First-principles data

According to DFT-PBEsol, MgPbSSe (C2/m) (remark: doubtful) has a static ε_r of 41.